Simulation summary

| Compound | System | Method | Remark | Result |
|---|---|---|---|---|
| clean W(110) | MoO2Cl2 adsorbed on a full inhibitor layer of pyridine (bound by pyridine → C5H4N* + ½ H2; 4.7 per nm²), less one molecule per cell,, 1.48 nm² surface unit cell, gas-phase pressure of 10 Pa | transition-state theory on optB88-vdW//r²SCAN+rVV10 | not checked against measurements; it binds more strongly between the inhibitors; the adsorbed precursor has a lower state, perhaps behind a barrier; the inhibitors move aside, over an unknown barrier; with estimated vibrations | log10 θ<sub>eq</sub> of the intact molecule at 400 °C, neglecting reactions -0.1 |
| amorphous Si3N4 with 4.3 NH2 and 4.3 NH per nm² | WCl5 adsorbed on a full inhibitor layer of acetic acid (bound by AcOH + NH2* → C2H3O2* + NH3; 4.3 per nm²), less one molecule per cell,, 1.16 nm² cell, gas at 10 Pa | transition-state theory on HSE06-D3(BJ)//r²SCAN+rVV10 | not checked against measurements; one patch of a glass that a learned potential made; the slab has a lower form; with estimated vibrations | log10 θ<sub>eq</sub> of the intact molecule at 400 °C, neglecting reactions -4.4 |
| amorphous SiO2 with 4.1 OH per nm² | 1,3-diisopropylimidazol-2-ylidene adsorbed, 1.45 nm² cell, gas at 10 Pa | transition-state theory on optB88-vdW//r²SCAN+rVV10 | not checked against measurements; one patch of a glass that a learned potential made; the slab has a lower form | log10 θ<sub>eq</sub> of the intact molecule at 250 °C, neglecting reactions 0.0 |
| bare Ru(0001) | MoO2Cl2 adsorbed on a full inhibitor layer of 3-hexyne (bound by hexyne → C6H9* + ½ H2; 3.2 per nm²), less one molecule per cell,, 1.57 nm² cell, gas at 10 Pa | transition-state theory on optB88-vdW//r²SCAN+rVV10 | not checked against measurements; with estimated vibrations | log10 θ<sub>eq</sub> of the intact molecule at 400 °C, neglecting reactions -8.6 |
| Al<sub>2</sub>O<sub>3</sub> (amorphous, bare surface) | methoxo(methyl)bis(methylcyclopentadienyl)hafnium adsorbed, 1.11 nm² surface unit cell, gas-phase pressure of 10 Pa | transition-state theory on HSE06-D3(BJ)//r²SCAN+rVV10 | not checked against measurements; one patch of a glass that a learned potential made; the adsorbed molecule has a nearly broken bond | log10 θ<sub>eq</sub> of the intact molecule at 250 °C, neglecting reactions 0.0 |